DFT-LDA run on trigonal SnSi2CGe2 [P3m1, #156] (remark: without LO-TO splitting) finished: ω_max(Γ) = 741 cm-1